Computed values

[HSE06 hybrid DFT] Mg4TiPt5 (110) surface [No. 123], d_slab = 4.1 Å: theoretical bandgap = 0.00 eV